Ag segregant at the Ti-terminated Mo(110)/TiN(111) coincidence interface (one impurity atom per 0.98 nm², near-coincidence match of 14:13 surface cells, in-plane rotation 0.8°, misfit accommodated by straining TiN 0.2% and -2.7%) was studied in r2SCAN (remark: not checked against measurements; an idealized interface, with no sites tried inside the TiN), where its E_seg^FS, solute from a bulk substitutional site in Mo to the TiN fracture surface (negative = binding) equals -2.12 eV.
Within r2SCAN, aluminum at the [11̄0] tilt Σ3 (111) symmetric coincidence-site-lattice grain boundary in BCC Mo (A = 0.69 nm² per solute) (remark: not checked against measurements) is found to have a ΔE_seg,FS from substitutional bulk Mo, minimum-energy site on either fracture surface, negative if bound of -0.71 eV.
F at the coincidence interface of Mo(110) with Ta-terminated WC-type TaN(0001) (one solute atom per 1.05 nm², matched at 15:14 surface cells, rotated by 0.4°, TaN strained by 1.4% and -0.7%) was studied in r2SCAN (remark: not checked against measurements; an idealized interface, with no sites tried inside the TaN; the host has moments that may be an artifact), where its solute segregation energy to the free Mo fracture surface relative to a substitutional site in bulk Mo (negative if bound) equals -5.30 eV.
Ta segregant at the coincidence interface between Mo(110) and β-Si₃N₄(0001) (one impurity atom per 1.05 nm², near-coincidence match of 15:2 surface cells, in-plane rotation 19.5°, misfit accommodated by straining Si₃N₄ 3.6% and 1.5%) was studied in r2SCAN (remark: not checked against measurements; an idealized interface, with no sites tried inside the Si3N4; includes a transfer of charge that parted faces wouldn't have), where its E_seg^FS, solute from a bulk substitutional site in Mo to the Si₃N₄ fracture surface (negative = binding) equals 0.21 eV.
the W impurity at the Mo(110)/bcc-Ta(110) coincidence-site-lattice interface (1 solute per 0.63 nm², 9:8 surface unit cell match, twist angle 19.5°, Ta strain 1.1% and 1.1%) was studied in r2SCAN (remark: not checked against measurements; an idealized interface, with no sites tried inside the Ta; an atom of the conductor has entered the other material), where its solute segregation energy to the free Mo fracture surface relative to a substitutional site in bulk Mo (negative if bound) equals 0.00 eV.
Ru at the coincidence interface of Mo(110) with O-terminated α-quartz SiO2(0001) (one solute atom per 1.19 nm², matched at 17:6 surface cells, rotated by 4.7°, SiO2 strained by -0.9% and -4.3%) was studied in r2SCAN (remark: not checked against measurements; an idealized interface, with no sites tried inside the SiO2; the partner has distorted; the conductor would break within itself first; the fracture surfaces are metastable; the bare oxygen-rich face may have a lower form), where its solute segregation energy to the free Mo fracture surface relative to a substitutional site in bulk Mo (negative if bound) equals -2.12 eV.